Calculated properties

compound; symmetry; case; theory; result
BiBO3; P21/c; -; HSE06; theoretical smallest valence-to-conduction band separation at the same k-point 4.41 eV
Sr2IrO5; Pnma; -; r2SCAN+rVV10; "maximum on-site magnetic moment 1.02 Bohr magnetons; magnetization 0.00 T; energy gain of the FM state over the most stable alternative spin configuration -56 meV per magnetic atom"
chalcopyrite MgSnAs2; I-42d, #122; -; HSE06 with spin-orbit coupling; "ΔE_g (smallest vertical gap minus band gap, HSE06 with SOC) 0.00 eV; decrease in the HSE06 bandgap on including SOC 0.09 eV"
BaCaMgP2; Cmc21, #36; -; r2SCAN; "ρ_calc 3.30 g/cm^3; decomposition energy ΔE_d (compound minus competing phases) -26 meV per atom; E_coh 3.79 eV/atom"
Y2ZrN3; P-3m1, #164; -; the RPA on formation and cohesion (on r2SCAN's orbitals); cohesive energy in the random-phase approximation 6.70 eV/atom
Na8As2Se; C2/m, #12; -; HSE06; theoretical smallest valence-to-conduction band separation at the same k-point 0.86 eV
Ta2NbTe6; C2/m, #12; (20-1)-oriented surface; r2SCAN+rVV10; surface formation energy 0.22 J/m²
K2NiO2; I4/mmm, #139; -; r2SCAN+U; theoretical smallest valence-to-conduction band separation at the same k-point 2.75 eV